Computed values

We ran HSE06 on one C atom replacing Si in the vicinity of the SiO2/4H-SiC(1-100) interface (2.7 Å into the amorphous SiO2 from interface 1, at a site bonded to 4 O) (remark: one site in one model; one charge is only metastable; this method missed its lab check) and found that its Et − Ev (0/-2), 4H-SiC is 3.49 eV, its EC − ε(0/-2) of 4H-SiC is -0.36 eV, its defect level (0/-2) above EV of a-SiO2 is 5.71 eV and its trap depth below the conduction band of amorphous SiO2, 0/-2 transition is 1.76 eV.
When a near-interface oxygen interstitial in Al2O3/4H-SiC(0001) (0.4 Å into the amorphous Al2O3 from interface 2, the C face, (000-1), of 4H-SiC against Al2O3, bonded to 3 Si at charge +2, bonded to 2 Al + 1 C at charge -2) is calculated with r2SCAN (remark: one site in one model; includes a wider rearrangement of the stack; the defect moves or rebonds away from this site; its depth differs with its charge; the same calculation in HSE06 missed its lab check), the Et − Ev (+2/-2), 4H-SiC is 0.77 eV.